Simulation summary

Task: estimate the WC result for carbon dioxide [P4₂/mnm, tetragonal] (remark: doubtful: it includes the strain energy of another functional's geometry).
Answer: total energy with respect to the Cc structure 968.9 meV atom⁻¹

Q: What does PET-OMAD-S (machine-learned potential) give for copper germanium telluride [Imm2, orthorhombic]?
A: The total energy with respect to the Cc structure is -3.12 meV atom⁻¹.